Ta2VMo3 (P4/mmm), (110) slab, t_film = 8.9 Å by HISS+SOC (remark: doubtful: it includes the strain energy of another functional's geometry) -> γ_surf 3.05 J/m2